DFT results

underdense amorphous InGaZnO₄ of density 5.53 g/cm³, In atom (bonded to 5 O; 3.75 Å from the defect) at an O vacancy (charge 0; the missing O was bonded to 1 In and 2 Ga; nearest metals Ga at 1.5 Å, In at 1.7 Å, Ga at 2.5 Å, Zn at 3.3 Å and In at 3.4 Å) / HSE06 on r2SCAN geometries (remark: such values missed their lab check, which had only other elements; a learned potential made the glass) / nuclear quadrupole interaction constant C_Q(¹¹⁵In): -210 MHz
non-crystalline In–Ga–Zn oxide with [In]:[Ga]:[Zn] = 5:1:3, In atom (bonded to 4 O and 1 H; to 6 O without the defect; 1.74 Å from the defect) at interstitial H (charge -1; as H on metal; nearest metals Zn at 1.7 Å, In at 1.7 Å, Zn at 2.5 Å, In at 3.1 Å and In at 3.3 Å) / HSE06 on r2SCAN geometries (remark: such values missed their lab check, which had only other elements; a learned potential made the glass; usually not the lowest form at this charge; the sign means little, as η is near 1) / nuclear quadrupole interaction constant C_Q(¹¹⁵In): 325 MHz
amorphous In-Ga oxide (In:Ga = 3:1), In atom (bonded to 5 O; 2.70 Å from the defect) at interstitial H (charge +1; as a hydroxyl; nearest metals In at 2.4 Å, Ga at 2.6 Å, In at 2.7 Å, In at 2.9 Å and Ga at 3.2 Å) / r2SCAN (remark: such values missed their lab check, which had only other elements; a learned potential made the glass) / nuclear quadrupole interaction constant C_Q(¹¹⁵In): -351 MHz / asymmetry parameter of the nuclear quadrupole interaction: 0.25
non-crystalline In–Ga–Zn oxide with [In]:[Ga]:[Zn] = 10:1:1, In atom (bonded to 5 O; 2.57 Å from the defect) at interstitial H (charge -1; as a hydroxyl; nearest metals Zn at 2.3 Å, Ga at 2.4 Å, In at 2.6 Å, In at 2.6 Å and In at 2.9 Å) / HSE06 on r2SCAN geometries (remark: such values missed their lab check, which had only other elements; a learned potential made the glass; it may ionize in a larger cell; metals trap two of the electrons, and in HSE06 such forms are almost never as stable as charge +1; includes a lasting rearrangement of the glass) / nuclear quadrupole interaction constant C_Q(¹¹⁵In): 292 MHz
In₂O₃ with an amorphous structure, In atom (bonded to 5 O and 1 H; to 6 O without the defect; 2.20 Å from the defect) at an O vacancy holding one H (charge +1; as H on metal; the missing O was bonded to 3 In; nearest metals In at 2.1 Å, In at 2.3 Å, In at 3.1 Å, In at 3.7 Å and In at 3.9 Å) / HSE06 on r2SCAN geometries (remark: such values missed their lab check, which had only other elements; a learned potential made the glass; includes a lasting rearrangement of the glass; the sign means little, as η is near 1) / nuclear quadrupole interaction constant C_Q(¹¹⁵In): -178 MHz
amorphous InGaO_x (In/Ga = 1/1), In atom (neighbours O at 2.04, 2.07, 2.10, 2.16 and 2.27 Å; nearest metal In at 3.09 Å; 3.1 Å from the defect) at interstitial H (charge +1; as a hydroxyl; nearest metals Ga at 2.4 Å, In at 2.7 Å, Ga at 2.8 Å, In at 2.9 Å and In at 3.1 Å) / r2SCAN (remark: such values missed their lab check, which had only other elements; a learned potential made the glass; includes a lasting rearrangement of the glass) / nuclear quadrupole interaction constant C_Q(¹¹⁵In): -318 MHz / asymmetry parameter of the nuclear quadrupole interaction: 0.46
amorphous InZnO_x (In/Zn = 1/1), In atom (bonded to 6 O; 3.90 Å from the defect) at an O vacancy holding one H (charge -1; as H on metal; the missing O was bonded to 4 In; nearest metals In at 1.9 Å, In at 2.1 Å, In at 2.3 Å, In at 2.6 Å and Zn at 3.1 Å) / LAK on r2SCAN geometries (remark: such values missed their lab check, which had only other elements; a learned potential made the glass; it may ionize in a larger cell; metals trap two of the electrons, and in HSE06 such forms are almost never as stable as charge +1; the sign means little, as η is near 1) / nuclear quadrupole interaction constant C_Q(¹¹⁵In): 143 MHz